First-principles data

gaseous PtCl2, name: platinum dichloride by ωB97X-D3(BJ) → Hirshfeld charge on Pt 0.28 e, q_Hirshfeld per Cl atom -0.14 e, integrated spin density on the Pt atom (Hirshfeld partitioning) 1.29, Hirshfeld spin on each Cl 0.35